Simulation summary

AlCo (space group No. 221), suspended 0.96 nm diameter [100]-oriented nanowire, 18-atom Al9Co9 repeat unit
functional: PBEsol
remark: not checked against measurements
excess energy with respect to bulk at 0 K: 0.850 eV per atom
excess energy per unit nominal surface area at 0 K: 2.89 J m-2

NbSi2 (space group No. 180), suspended (0001)-oriented film, 0.88 nm in thickness,, 4 ML thick
functional: RPBE on rescaled r2SCAN geometries
remark: not checked against measurements
excess energy with respect to bulk at 0 K: 0.439 eV per atom
excess energy per unit nominal surface area at 0 K: 2.08 J m-2

NbP (space group No. 109), suspended 1.25 nm diameter [110]-oriented nanowire, 36-atom Nb18P18 repeat unit
functional: r2SCAN
remark: not checked against measurements; partly reconstructed from the ideal cut; magnetic here, unlike the bulk, perhaps spuriously
excess energy with respect to bulk at 0 K: 0.682 eV per atom
excess energy per unit nominal surface area at 0 K: 2.12 J m-2

TiSi (space group No. 62), suspended (010)-oriented film, 0.54 nm in thickness,, 3 ML thick
functional: r2SCAN
remark: not checked against measurements
excess energy with respect to bulk at 0 K: 0.671 eV per atom
excess energy per unit nominal surface area at 0 K: 1.99 J m-2

Mo (space group Im-3m), free-standing 1.69 nm diameter [100] nanowire, 45 atoms per repeat
functional: r2SCAN
remark: not checked against measurements
excess energy with respect to bulk at 0 K: 0.762 eV per atom
excess energy per unit nominal surface area at 0 K: 3.29 J m-2

NiAl (space group Pm-3m), free-standing 0.61 nm diameter [110] nanowire, 10 atoms per repeat, as Al5Ni5
functional: r2SCAN
remark: not checked against measurements; magnetic here, unlike the bulk, perhaps spuriously
excess energy with respect to bulk at 0 K: 1.205 eV per atom
excess energy per unit nominal surface area at 0 K: 2.50 J m-2

NiSi2 (space group No. 225), suspended 1.02 nm diameter [110]-oriented nanowire, 24-atom Ni8Si16 repeat unit
functional: PBEsol on rescaled r2SCAN geometries
remark: not checked against measurements
excess energy with respect to bulk at 0 K: 0.509 eV per atom
excess energy per unit nominal surface area at 0 K: 1.60 J m-2

Ir (space group No. 225), suspended 0.84 nm diameter [100]-oriented nanowire, 15-atom repeat unit
functional: RPBE on rescaled r2SCAN geometries
remark: not checked against measurements; the relaxation wasn't fully converged
excess energy with respect to bulk at 0 K: 1.290 eV per atom
excess energy per unit nominal surface area at 0 K: 2.99 J m-2

AlRh (space group No. 221), suspended 0.96 nm diameter [111]-oriented nanowire, 28-atom Al14Rh14 repeat unit
functional: PBEsol on rescaled r2SCAN geometries
remark: not checked against measurements
excess energy with respect to bulk at 0 K: 0.848 eV per atom
excess energy per unit nominal surface area at 0 K: 2.47 J m-2

Co (space group No. 225), suspended (100)-oriented film, 0.69 nm in thickness,, 4 ML thick
functional: RPBE on rescaled PBEsol geometries
remark: not checked against measurements
excess energy with respect to bulk at 0 K: 0.432 eV per atom
excess energy per unit nominal surface area at 0 K: 2.19 J m-2

Rh (space group No. 225), suspended (100)-oriented film, 1.14 nm in thickness,, 6 ML thick
functional: r2SCAN
remark: not checked against measurements
excess energy with respect to bulk at 0 K: 0.391 eV per atom
excess energy per unit nominal surface area at 0 K: 2.60 J m-2

Os (space group No. 194), suspended (11-20)-oriented film, 1.78 nm in thickness,, 13 ML thick
functional: RPBE on rescaled r2SCAN geometries
remark: not checked against measurements; the relaxation wasn't fully converged
excess energy with respect to bulk at 0 K: 0.385 eV per atom
excess energy per unit nominal surface area at 0 K: 3.85 J m-2

Au (space group No. 225), suspended 0.47 nm diameter [100]-oriented nanowire, 4-atom repeat unit
functional: RPBE on rescaled r2SCAN geometries
remark: not checked against measurements
excess energy with respect to bulk at 0 K: 0.903 eV per atom
excess energy per unit nominal surface area at 0 K: 0.93 J m-2

AlRu (space group No. 221), suspended 0.96 nm diameter [111]-oriented nanowire, 28-atom Al14Ru14 repeat unit
functional: r2SCAN
remark: not checked against measurements; magnetic here, unlike the bulk, perhaps spuriously
excess energy with respect to bulk at 0 K: 0.928 eV per atom
excess energy per unit nominal surface area at 0 K: 2.68 J m-2

WC (space group No. 187), suspended (10-10)-oriented film, 0.51 nm in thickness,, thickness: 4 atomic layers, surfaces: nonequivalent, top termination: C
functional: PBEsol on rescaled r2SCAN geometries
remark: not checked against measurements
excess energy with respect to bulk at 0 K: 1.038 eV per atom
excess energy per unit nominal surface area at 0 K: 4.05 J m-2

TiN (space group No. 225), suspended 0.94 nm diameter [111]-oriented nanowire, 54-atom Ti27N27 repeat unit
functional: r2SCAN
remark: not checked against measurements; magnetic here, unlike the bulk, perhaps spuriously
excess energy with respect to bulk at 0 K: 0.769 eV per atom
excess energy per unit nominal surface area at 0 K: 3.06 J m-2

Nb (space group No. 229), suspended 0.49 nm diameter [111]-oriented nanowire, 3-atom repeat unit
functional: r2SCAN
remark: not checked against measurements; magnetic here, unlike the bulk, perhaps spuriously
excess energy with respect to bulk at 0 K: 2.372 eV per atom
excess energy per unit nominal surface area at 0 K: 2.56 J m-2

Ag (space group No. 225), suspended 0.55 nm diameter [110]-oriented nanowire, 4-atom repeat unit
functional: RPBE on rescaled r2SCAN geometries
remark: not checked against measurements
excess energy with respect to bulk at 0 K: 0.523 eV per atom
excess energy per unit nominal surface area at 0 K: 0.63 J m-2

TiSi2 (space group No. 70), suspended 0.44 nm diameter [010]-oriented nanowire, bulk lattice parameters ordered a < b < c, periodic unit Ti3Si6 with 9 atoms
functional: PBEsol on rescaled r2SCAN geometries
remark: not checked against measurements; partly reconstructed from the ideal cut
excess energy with respect to bulk at 0 K: 1.622 eV per atom
excess energy per unit nominal surface area at 0 K: 2.07 J m-2

Cu (space group No. 225), suspended (110)-oriented film, 3.03 nm in thickness,, 24 ML thick
functional: r2SCAN
remark: not checked against measurements
excess energy with respect to bulk at 0 K: 0.084 eV per atom
excess energy per unit nominal surface area at 0 K: 1.79 J m-2

ScAl3 (space group No. 221), suspended (110)-oriented film, 0.72 nm in thickness,, 5 atomic planes thick, aluminum outermost on each side
functional: r2SCAN
remark: not checked against measurements
E − E_bulk per atom (0 K, μ of excess atoms set to that of metallic Al): 0.412 eV per atom
nominal-area surface energy γ (0 K, excess atoms at the chemical potential of bulk Al metal): 1.40 J m-2

Al (space group No. 225), suspended 1 nm diameter [110]-oriented nanowire, 14-atom repeat unit
functional: r2SCAN
remark: not checked against measurements
excess energy with respect to bulk at 0 K: 0.446 eV per atom
excess energy per unit nominal surface area at 0 K: 1.13 J m-2

Ni2Si (space group No. 62), suspended 0.47 nm diameter [010]-oriented nanowire, 6-atom Ni4Si2 repeat unit
functional: RPBE on rescaled r2SCAN geometries
remark: not checked against measurements
excess energy with respect to bulk at 0 K: 1.081 eV per atom
excess energy per unit nominal surface area at 0 K: 1.83 J m-2

WSi2 (space group No. 139), suspended 0.48 nm diameter [110]-oriented nanowire, 6-atom W2Si4 repeat unit
functional: PBEsol on rescaled r2SCAN geometries
remark: not checked against measurements; partly reconstructed from the ideal cut; run without spin, though it may be magnetic
excess energy with respect to bulk at 0 K: 1.695 eV per atom
excess energy per unit nominal surface area at 0 K: 2.41 J m-2

Al2Cu (space group No. 140), suspended (100)-oriented film, 0.5 nm in thickness,, 5 atomic layers, symmetric Al termination, as-cut d12 = 1.09 Å to the subsurface Al layer
functional: RPBE on rescaled r2SCAN geometries
remark: not checked against measurements
E − E_bulk per atom (0 K, μ of excess atoms set to that of metallic Al): 0.425 eV per atom
nominal-area surface energy γ (0 K, excess atoms at the chemical potential of bulk Al metal): 1.14 J m-2

Ta (space group Im-3m), free-standing 1.15 nm thick (111) film, 12 atomic layers
functional: PBEsol on rescaled r2SCAN geometries
remark: not checked against measurements
excess energy with respect to bulk at 0 K: 0.580 eV per atom
excess energy per unit nominal surface area at 0 K: 2.99 J m-2

RhSi (space group No. 198), suspended 1.06 nm diameter [100]-oriented nanowire, 32-atom Rh16Si16 repeat unit
functional: RPBE on rescaled r2SCAN geometries
remark: not checked against measurements
excess energy with respect to bulk at 0 K: 0.433 eV per atom
excess energy per unit nominal surface area at 0 K: 1.39 J m-2

W (space group No. 229), suspended 0.43 nm diameter [110]-oriented nanowire, 4-atom repeat unit
functional: RPBE on rescaled r2SCAN geometries
remark: not checked against measurements
excess energy with respect to bulk at 0 K: 2.964 eV per atom
excess energy per unit nominal surface area at 0 K: 3.11 J m-2

MoP (space group No. 187), suspended (11-20)-oriented film, 0.65 nm in thickness,, 4 ML thick
functional: r2SCAN
remark: not checked against measurements
excess energy with respect to bulk at 0 K: 0.698 eV per atom
excess energy per unit nominal surface area at 0 K: 2.51 J m-2

ZrN (space group No. 225), suspended (100)-oriented film, 1.15 nm in thickness,, 5 ML thick
functional: PBEsol on rescaled r2SCAN geometries
remark: not checked against measurements
excess energy with respect to bulk at 0 K: 0.206 eV per atom
excess energy per unit nominal surface area at 0 K: 1.59 J m-2

AlMo3 (space group No. 223), suspended 0.6 nm diameter [111]-oriented nanowire, 16-atom Al4Mo12 repeat unit
functional: RPBE on rescaled r2SCAN geometries
remark: not checked against measurements
excess energy with respect to bulk at 0 K: 1.709 eV per atom
excess energy per unit nominal surface area at 0 K: 2.67 J m-2

TaAs (space group No. 109), suspended (112)-oriented film, 0.45 nm in thickness,, thickness: 4 atomic layers, surfaces: nonequivalent, top termination: Ta
functional: r2SCAN
remark: not checked against measurements
excess energy with respect to bulk at 0 K: 0.682 eV per atom
excess energy per unit nominal surface area at 0 K: 1.41 J m-2